* Ti6AuIn (space group Pm-3): r2SCAN In 5p orbital occupancy per atom 2.8, occupied In 5p band centre relative to EF -2.46 eV
* TlNiCo3O8 (space group C2/m): r2SCAN+U Tl 6s orbital occupancy per atom 0.9, centre of gravity of the occupied Tl 6s states with respect to the top of the valence band -5.23 eV, Tl 6p orbital occupancy per atom 0.6, centre of gravity of the occupied Tl 6p states with respect to the top of the valence band -4.24 eV, Ni 3d orbital occupancy per atom 8.1, centre of gravity of the occupied Ni 3d states with respect to the top of the valence band -3.68 eV